SrMgPd2 (R-3m), (11-20)-oriented surface, 13.5 Å film; PBEsol; mean density of states in a window of roughly ±0.2 eV centred on EF: 0.455 states/eV per atom